Calculated properties

Crystal  Symmetry  System  Functional  Remark  Substitution energy [eV]
Ti₆RuAlC₄  P-6m2  silicon substituting for aluminum, 1 out of 4  r2SCAN  -  -0.31
BaSrS2O8  P-3m1  Cl substituting for O (1-fold site), 1 in 24  r²SCAN+D4  -  2.67
CaGa₄O₇  C2/c  germanium substituting for oxygen (site 1 of 4), 1 out of 14  N12  -  6.81
CaWO₄  C2/c  barium substituting for calcium, 1 out of 4  optB88-vdW  doubtful: it includes the strain energy of another functional's geometry  0.69
Sc3Rh2In3  P-62m  Sn substituting for In, 1 in 9  PBEsol  -  -0.36
BaSr2S3  Immm  Sc substituting for Sr, 1 in 10  HSE06  -  1.75
wurtzite MgTe  -  titanium substituting for magnesium, 1 out of 24  LDA  doubtful: it includes the strain energy of another functional's geometry  2.23
TaW₃S₂Se₆  P-6m2  arsenic substituting for selenium (site 1 of 3), 1 out of 18  rev-vdW-DF2  doubtful: it includes the strain energy of another functional's geometry  1.66
BiIO₄  Pca2₁  phosphorus substituting for oxygen (site 2 of 4), 1 out of 16  rVV10  -  4.40
HfRuCoAl  F-43m  Sn substituting for Al, 1 in 8  LDA  doubtful: it includes the strain energy of another functional's geometry  0.91
Ag₂HgSnSe₂Te₂  Fmm2  bismuth substituting for mercury, 1 out of 4  LDA  doubtful: it includes the strain energy of another functional's geometry  0.59
Ni2In2Bi  P3m1  Ag substituting for Bi, 1 in 6  HSE06  doubtful: it includes the strain energy of another functional's geometry  -0.64